Simulation summary

| crystal | case | theory | remark | base-10 logarithm of the rate constant (s⁻¹) at 300 °C, with the adsorbed state as the initial state | base-10 logarithm of the rate constant (s⁻¹) at 400 °C, with the adsorbed state as the initial state |
|---|---|---|---|---|---|
| hydroxylated α-cristobalite SiO2(101) with 4.9 single silanols per nm² | reaction O-VOCl2* + NH3 → O-VOCl(NH2)* + HCl (co-reactant's ligand exchange; following O-H* + VOCl3 → O-VOCl2* + HCl; the grafted V is bonded to one O of the surface), 1.63 nm² cell | transition-state theory on ωB97M-V//r2SCAN+rVV10 | r2SCAN+rVV10 missed its lab check on barriers; the products lie above the transition state | 3.9 | 5.2 |